Calculated properties

Task: estimate the RPBE on r²SCAN+rVV10 geometries result for a shorted capacitor of polar (Pca21) Hf0.5Zr0.5O2 (001) between NbN(110) electrodes (8 cation planes thick, ordered alloy, rock-salt NbN strained to fit the film, abrupt single-domain model, polarization counted from cubic fluorite) (remark: not checked against measurements).
Answer: out-of-plane electric field in the film (negative if it opposes the polarization) -8.1 MV/cm

Task: estimate the HISS result for interstitial O near the interface of nitrided SiO2 on Si(110) (1.9 Å into the Si from interface 1, bonded to 2 Si at charge 0) (remark: one site in one model; shallow levels aren't counted).
Answer: stable charge across the gap of Si 0.00 e

Task: estimate the rev-vdW-DF2 result for out-diffusion of fluorine at the (111) face of molybdenum (1.9 × 10¹⁴ F atoms/cm², migration from the most favorable site 2.15–4.3 Å deep to the most favorable one no deeper than 2.15 Å) (remark: not checked against measurements).
Answer: overall barrier (without zero-point energy) 0.35 eV, zero-point correction to the barrier -0.02 eV and rate prefactor (300 °C) 7.5e+12 s⁻¹

Task: estimate the RPBE//rev-vdW-DF2 result for the reaction Al(N(CH3)2)3Cl* → Al(N(CH3)2)3* + Cl* on Al/Cu-terminated θ-CuAl2(101) (remark: the surface itself rearranges).
Answer: activation barrier from the adsorbed reactant 0.55 eV

Task: estimate the DFT (r2SCAN) result for an O atom (bonded to 2 In and 2 Zn; 3.60 Å from the defect) at an O vacancy holding one H (charge +1; as H on metal; the missing O was bonded to 3 In and 1 Zn; nearest metals In at 2.3 Å, In at 2.4 Å, In at 2.4 Å, Zn at 2.7 Å and In at 2.9 Å) in amorphous In-Zn oxide (In:Zn = 2:1) (remark: such values missed their lab check; a learned potential made the glass; the structure isn't a minimum in HSE06; includes a lasting rearrangement of the glass; the sign means little, as η is near 1).
Answer: quadrupole coupling C_Q of ¹⁷O -3.08 MHz and field-gradient asymmetry η 0.91

Task: estimate the RPBE-D3//r²SCAN+rVV10 result for AlEt3 adsorbed on Ge(100)-(2×1), with one OH and one H on each dimer, and every OH on the same side of the row (coverage 0.78 per nm², intact) (remark: not checked against measurements; counts from the monomer, though the vapour can be largely dimers; at best metastable, as a reacted form is lower in r2SCAN+rVV10).
Answer: adsorption energy (negative if bound) -1.35 eV

Q: What does rev-vdW-DF2 give for the reaction Si2Cl6* → SiCl2SiCl3* + Cl* on Mo/Si-terminated tetragonal MoSi2(110) (remark: this method missed its lab check; the barrier may be too low, as DFT didn't follow the whole path; it probably has a faster way to split)?
A: The activation barrier from the adsorbed reactant is 0.06 eV and the energy of the transition state relative to the gas-phase reactant is -2.04 eV.

Q: What does DFT (r2SCAN) give for an O atom (bonded to 2 In and 2 Zn; 2.73 Å from the defect) at interstitial H (charge -1; as a hydroxyl; nearest metals Zn at 2.4 Å, Zn at 2.5 Å, Zn at 2.5 Å, Zn at 2.5 Å and In at 3.1 Å) in amorphous In-Zn mixed oxide with a molar In-to-Zn ratio of 1:2 (remark: not checked against measurements; a learned potential made the glass; it may ionize in a larger cell; metals trap two of the electrons, and in HSE06 such forms are almost never as stable as charge +1; includes a lasting rearrangement of the glass; without the cell's charged background, about 0.2 eV higher per unit of positive charge; with the core hole its sign may differ)?
A: The initial-state O 1s binding-energy shift (relative to its element's mean in the defect-free film) is 0.08 eV and the initial-state O 1s binding-energy shift (relative to the same atom without the defect) is -0.01 eV.

Task: estimate the DFT (r2SCAN) result for an O atom (neighbours Zn at 1.93 Å (which has 4 O), Zn at 1.97 Å (4 O), Zn at 2.03 Å (4 O), In at 2.14 Å (5 O); 2.63 Å from the defect) at interstitial H (charge -1; as H on metal; nearest metals In at 1.8 Å, Zn at 1.8 Å, Zn at 2.8 Å, Zn at 2.9 Å and Zn at 3.0 Å) in amorphous In-Zn mixed oxide with a molar In-to-Zn ratio of 1:5 (remark: not checked against measurements; a learned potential made the glass; usually not the lowest form at this charge; without the cell's charged background, about 0.2 eV higher per unit of positive charge; with the core hole its sign may differ).
Answer: initial-state O 1s binding-energy shift (relative to its element's mean in the defect-free film) -0.22 eV and initial-state O 1s binding-energy shift (relative to the same atom without the defect) -0.49 eV

Task: estimate the r²SCAN ΔSCF on r²SCAN+rVV10 geometries result for a Sn atom (bonded to 3 N, and to As of the surface) of intact adsorbed Sn(NMe2)4 on bare GaAs(110) (coverage 0.74 per nm²) (remark: its lab check passed, but had no case like this; partly dissociated, with a bond stretched by over 18%; its calibration, in a metal, may not carry over).
Answer: core-level Sn 3d5/2 binding energy (from the vacuum level of the adsorbate-free surface, calibrated to one measured line) 491.03 eV

Task: estimate the DFT (r2SCAN) result for 3C-SiC (space group F-43m) doped with 1.5×10²¹ cm⁻³ Cd occupying 3.12% of the C sites (periodic neutral impurities, r2SCAN lattice of the undoped host, spin-orbit coupling neglected) (remark: not checked against measurements; its carriers are neither clearly free nor bound).
Answer: shift of the valence band edge on doping (aligned at the host's cores) -0.258 eV, spectral weight kept by the valence band edge 82 %, share of the valence band edge on Cd 1.2 %, spin splitting of the valence band edge (minority minus majority) 0.043 eV, shift of the conduction band edge on doping (aligned at the host's cores) 0.101 eV and spectral weight kept by the conduction band edge 90 %

Task: estimate the optB88-vdW//rev-vdW-DF2 result for SiH4* + Cl* → SiH3* + HCl* on TaSi2(10-12) (Si termination, precovered with 9.2 Cl per nm²) (1.53 nm² of surface per periodic cell) (remark: the same calculation in rev-vdW-DF2 missed its lab check on clean surfaces' barriers; the layer has a lower arrangement that the search missed; the barrier may be too high, as the path starts above the reactants' lowest state; the surface itself rearranges; the layer rearranges into a higher form than its reference, and a lower one may exist; may include a further rebuilding of the surface; the layer is metastable; only an estimate, as no saddle converged; it binds differently on the clean surface; the clean surface's value is doubtful).
Answer: energy of the transition state less that on the clean surface, both relative to the gas 3.80 eV

Task: estimate the r²SCAN on HSE06 geometries result for a pair made of a germanium dopant on a silicon site and a hafnium dopant on a silicon site in beta-silicon nitride (charge -1, spin 1/2, about C1 symmetry, nucleus: Si with 4 N at 1.65 to 1.74 Å, 3.09 Å from the atom with the most spin) (remark: this charge is never the stable one).
Answer: net spin on the atom (in its Voronoi cell) 0.014 electrons

Task: estimate the r²SCAN on HSE06 geometries result for a pair made of a lithium dopant on an aluminum site and a magnesium dopant on an aluminum site in wurtzite aluminum nitride (charge -1, spin 1, about Cs symmetry, nucleus: Al with 4 N at 1.87 to 1.91 Å, 5.0 Å from the atom with the most spin).
Answer: quadrupole coupling eQVzz/h of ²⁷Al 5.07 MHz and net spin on the atom (in its Voronoi cell) -0.001 electrons

Q: What does HSE06 on r²SCAN geometries give for an In atom (bonded to 4 O and 1 H; to 4 O without the defect; 2.08 Å from the defect) at interstitial H (charge -1; as H on metal; nearest metals In at 2.0 Å, In at 2.1 Å, In at 2.1 Å, In at 2.4 Å and In at 4.0 Å) in amorphous In-Ga mixed oxide with a molar In-to-Ga ratio of 3:1 (remark: such values missed their lab check, which had only other elements; a learned potential made the glass; usually not the lowest form at this charge)?
A: The quadrupole coupling C_Q of ¹¹⁵In is 178 MHz.

Q: What does LAK on r²SCAN geometries give for Sb-doped Zn2SnO4 (P4122), 6.25% Sb_Zn, 1.5×10²¹ cm⁻³ (neutral dopant in a periodic supercell, site coordinated by 4 O, undoped r2SCAN lattice parameters, site symmetry 2, without SOC) (remark: not checked against measurements; the Fermi level is uncertain)?
A: The Fermi level above the conduction band edge is 0.859 eV.

Task: estimate the RPBE on r²SCAN geometries result for silicon impurity atoms dissolved in trigonal V2N (divanadium nitride) in P-31m (Δμi ≤ 0 and vacancy E_f ≥ 0 as the only bounds on the rich limits, no limits from other compounds) (remark: the same calculation in r2SCAN missed its lab check).
Answer: equilibrium activation energy of diffusion by V vacancies, from its most stable site (V-rich) 4.71 eV and equilibrium activation energy of diffusion by V vacancies, from its most stable site (N-rich) 3.20 eV

Q: What does HISS give for a Si dangling bond (backed by three Si) with added F near the interface of HfO2/SiO2 on Si(001) (model 2) (interface 1 (SiO2 on the upper Si(001) face), 0.8 Å into the Si) (remark: one site in one model; the site was built around H, so may be tight; a lower structure may be missing; not checked against measurements)?
A: The binding energy (positive if bound) relative to a free F atom (charge 0 before and after) is 5.80 eV, the binding energy (positive if bound) relative to a free F atom (Fermi level at the VBM of Si) is 5.65 eV, the binding energy (positive if bound) relative to a free F atom (Fermi level at mid-gap of Si) is 5.80 eV and the binding energy (positive if bound) relative to a free F atom (Fermi level at the CBM of Si) is 5.55 eV.

Q: What does ωB97M(2) with measured sublimation enthalpies give for the reaction WCl6(g) + 3 HCOOH(g) → W(s) + 3 CO2(g) + 6 HCl(g) (remark: the same calculation in ωB97M-V missed its lab check)?
A: The reaction enthalpy at 298 K is -0.19 eV.

Task: estimate the rev-vdW-DF2 result for the band of the symmetric Rh-C stretch of C bonded to O and three Rh (mixed with the motion of the slab's own bonds; one mode per cell) at the reacting site after the step Ni(CO)4 → Ni(CO)3* + CO* on bare Rh(111) (1.0 nm² cell) (remark: the product may have lower forms).
Answer: mean length of the stretching bonds 2.076 Å

Task: estimate the DFT (r2SCAN) result for a pair made of a scandium dopant on a silicon site and a silicon-on-carbon antisite defect in 4H-silicon carbide (lowest-energy configuration for each charge state) (remark: not checked against measurements).
Answer: lowest principal value of the elastic dipole (positive if it expands the crystal) (charge +3, Fermi level at the valence band top) 4.9 eV, middle principal value of the elastic dipole (positive if it expands the crystal) (charge +3, Fermi level at the valence band top) 18.5 eV and highest principal value of the elastic dipole (positive if it expands the crystal) (charge +3, Fermi level at the valence band top) 25.2 eV

Task: estimate the G0W0@ωB97X-D3(BJ)//ωB97X-D3(BJ) result for gaseous Se(iPr) (name: isopropylselenium) (remark: not checked against measurements).
Answer: binding energy of occupied level 13 (counted from the highest, with levels of like energy grouped) 21.9 eV, binding energy of occupied level 14 (counted from the highest, with levels of like energy grouped) 22.8 eV and binding energy of occupied level 15 (counted from the highest, with levels of like energy grouped) 25.6 eV

Task: estimate the rev-vdW-DF2 with HSE06 band edges result for Pd on Ti's site in Pb2ZrTiO6 in R3m (with the pure elements as reservoirs) (remark: not checked against measurements).
Answer: formation energy with Fermi level in mid gap 8.53 eV and most stable charge with Fermi level in mid gap 0.00 e

Q: What does ωB97M-V/SMD//B3LYP-D4 give for the aqueous-phase Si–O bond cleavage of Si(NH2)2(OH)–OSiH3 (silicon oxynitride cluster) by HF alongside H3PO4 (1 M pre-complexed etchant, +3 explicit H2O, associative route) (remark: this method missed its lab check)?
A: The electronic energy of the reactant complex relative to the separated reactants is -69.4 kJ/mol, the electronic energy of the first intermediate relative to the separated reactants (adduct) is -129.0 kJ/mol, the electronic energy of the second transition state relative to the separated reactants (H transfer) is -123.5 kJ/mol, the electronic energy of the second intermediate relative to the separated reactants (adduct) is -163.8 kJ/mol, the electronic energy of the third transition state relative to the separated reactants (Si-O forms) is -132.6 kJ/mol and the electronic energy of the third intermediate relative to the separated reactants (adduct) is -170.8 kJ/mol.

Q: What does LAK on r²SCAN geometries give for an O atom (bonded to 2 Ga and 1 Zn; 2.66 Å from the defect) at an O vacancy (charge 0; the missing O was bonded to 2 Ga and 1 Zn; nearest metals Ga at 1.4 Å, Ga at 1.7 Å, Zn at 2.1 Å, Ga at 3.5 Å and Ga at 3.8 Å) in amorphous Ga-Zn mixed oxide with a molar Ga-to-Zn ratio of 2:1 (remark: such values missed their lab check; a learned potential made the glass)?
A: The quadrupole coupling C_Q of ¹⁷O is 5.53 MHz.

Task: estimate the ωB97M-V/SMD//B3LYP-D4 result for HF2⁻ attack on a Si(OH)2F-OSiH3 cluster representing SiO2 with Si–O bond rupture in aqueous medium (associative pathway, 4 additional explicit waters, etchant concentration 1 mol/L) (remark: this method missed its lab check; the change with temperature is unreliable).
Answer: Gibbs energy barrier at 80 °C (largest rise from the reactants or any minimum reached first) 39.2 kJ/mol and log10 of the Eyring rate per bond in s⁻¹ (80 °C, 1 mol/L of etchant) 7.1

Q: What does r²SCAN ΔSCF on r²SCAN+rVV10 geometries give for a surface Ru atom (bonded to 6 Al and 4 Ru, and to Ru of the adsorbate; 0.1 Å above the adsorbate-free surface's top heavy atom; Ru-Al 2.56 to 2.66 Å, Ru-Ru 2.97 to 3.07 Å, Ru-adsorbate Ru 2.35 Å) beside intact adsorbed (benzene)(1,3-cyclohexadiene)ruthenium on pristine RuAl(110) (at a coverage of 1.00/nm²) (remark: its lab check passed, but had no case like this; partly dissociated, with a bond stretched by over 18%; at best metastable, as a reacted form is lower)?
A: The core-level Ru 3d5/2 binding-energy shift (relative to the substrate's own line) is 0.42 eV, the initial-state part of the Ru 3d5/2 shift (relative to the substrate's own line) is 0.53 eV and the final-state (screening) part of the Ru 3d5/2 shift (relative to the substrate's own line) is -0.11 eV.

Task: estimate the PBEsol on HSE06 geometries result for a pair made of a carbon dopant on a boron site and a boron vacancy in hexagonal boron nitride (at the experimental lattice constants, -1 charge state, spin-1/2, near-Cs symmetry).
Answer: net spin on all the B atoms 0.04 electrons, net spin on all the C atoms 0.00 electrons and net spin on all the N atoms 0.97 electrons

Q: What does r²SCAN ΔSCF on r²SCAN+rVV10 geometries give for a Cl atom (bonded to Si) of intact adsorbed SiHCl3 on clean anatase TiO2(101) (at a coverage of 0.86/nm²) (remark: its lab check passed, but had no case like this; at best metastable, as a reacted form is lower)?
A: The core-level Cl 2p3/2 binding energy (from the vacuum level of the adsorbate-free surface, calibrated to one measured line) is 206.15 eV.

Q: What does transition-state theory on r²SCAN+rVV10 with RPBE's prefactor give for a single bismuth adatom at a close-packed step of Ni(100) (remark: this method missed its lab check on barriers)?
A: The rate per path of hopping along the step's foot (25 °C) is 510000 s⁻¹, the rate per path of hopping along the step's foot (100 °C) is 1e+07 s⁻¹, the rate per path of hopping along the step's foot (250 °C) is 3.1e+08 s⁻¹ and the rate per path of hopping along the step's foot (400 °C) is 2.1e+09 s⁻¹.

Task: estimate the DFT (r2SCAN) result for a pair made of a calcium dopant on a gallium site and a phosphorus dopant on a nitrogen site in hexagonal gallium nitride (total magnetization (μB): 1 for q = +2, 0 for q = +1, metastable minimum for q = +2) (remark: it has rearranged away from the named sites; one charge is never the lowest (negative U); one charge would lose its carrier to a band).
Answer: mass-weighted displacement ΔQ between the charge states (+2/+1) 1.93 amu^½ Å and largest displacement of an atom between the charge states (+2/+1) 0.15 Å

Task: estimate the LDA on r²SCAN+rVV10 geometries result for a freestanding (001)-oriented film of θ-phase Al2O3 (C2/m, 6 cation layers thick) (indexed with a = 11.8 Å, b = 2.9 Å, c = 5.6 Å, (2×1) slab, each surface with 5 adsorbed H2O per 34 Å²) (remark: the same calculation in r2SCAN+rVV10 missed its lab check).
Answer: energy change from the bare film (per H2O taken up, negative if favorable) -1.718 eV